TiNbO3N (P21)
functional: DFT-r2SCAN
volume: 10.2 A^3/atom

Ba2ZrTiO6 (Fm-3m)
functional: DFT-r2SCAN
formation energy: -3.50 eV per atom